At the r²SCAN+rVV10 level, CsPdTlSb₂ in Cmcm, No. 63 shows a calculated density of 6.83 g/cm3, an energy above the convex hull of competing phases of 37 meV/atom and an E_coh per atom of 3.02 eV per atom.
According to r2SCAN meta-GGA, NaLi₃Pb₂ in Pnma, No. 62 has a calculated density of 5.50 g/cm3, an energy above the convex hull of competing phases of 17 meV/atom, an E_coh per atom of 2.25 eV per atom and a density of states at the Fermi energy of 0.21 per eV per atom.
At the r2SCAN meta-GGA level, half-Heusler TaRuSb shows an average volume per atom of 19 Å³/atom.
According to HSE06 hybrid DFT, K2MoO4(CO2) in C2 has a theoretical bandgap of 6.1 eV.
According to r2SCAN meta-GGA, RbSeO₂F in P2₁2₁2₁, No. 19 has an average volume per atom of 19 Å³/atom.
According to r2SCAN meta-GGA, ThRh₃B in Pm3̄m, No. 221 has an average volume per atom of 15 Å³/atom.
At the r2SCAN meta-GGA level, NaLaNb4O12 in Pm shows a net spin moment of 0.0 μB per atom.
At the r²SCAN+rVV10 level, full-Heusler Ru₂NbGa shows a calculated density of 10.46 g/cm3, an E_coh per atom of 6.39 eV per atom and a density of states at the Fermi energy of 0.044 per eV per atom.
According to HSE06 hybrid DFT, 2H-tungsten disulfide in P6₃/mmc, No. 194 has a theoretical bandgap of 1.6 eV. Experiment gives WS2 (P63/mmc) a band gap of 1.35 eV (layer-type).
According to r²SCAN+rVV10, PtIn in P6/mmm, No. 191 has a calculated density of 12.70 g/cm3, an energy above the convex hull of competing phases of 19 meV/atom, an E_coh per atom of 4.96 eV per atom and a density of states at the Fermi energy of 0.23 per eV per atom.
At the r²SCAN+rVV10 level, alpha-palladium(II) chloride in Pnnm, No. 58 shows an electron band mass of 0.92 m₀.
According to r2SCAN meta-GGA, Ca₂NiSe in Cmcm, No. 63 has a lowest plasma frequency ω_p along any direction of 0.37 eV, an ω_p (maximum over directions) of 2.82 eV, a √⟨v_F²⟩ of 4.21 10⁵ m/s, a ρλ of 49.0 10⁻¹⁶ Ω m², a best-axis ρλ product of 23.5 10⁻¹⁶ Ω m² and a charge-current spin polarization P_j (majority spin positive) of 0.0 %.
According to r2SCAN meta-GGA, NaGaAl in P4/nmm, No. 129 has a calculated density of 3.08 g/cm3, an energy above the convex hull of competing phases of 23 meV/atom and a density of states at the Fermi energy of 0.39 per eV per atom.
At the r2SCAN meta-GGA level, NaAcO in P4/nmm, No. 129 shows an average volume per atom of 31 Å³/atom.
At the r²SCAN, at 0 K, by one route level, CsAcGeSe4 in P21 shows a P_sp of 6.3 μC cm⁻².
According to HSE06 hybrid DFT, HfSBr₂ in Immm, No. 71 has a theoretical minimum direct band gap of 1.53 eV.